BiTe2 in C2/m, neutral bismuth vacancy (V_Bi) (site 1 of 2), 36-atom cell, Te-rich | r2SCAN+D3(BJ) (remark: doubtful) | formation energy E_f: 1.30 eV
Pb4SnS4Se in Cm | DFT-PBEsol | mean atomic volume: 25.8 Å³/atom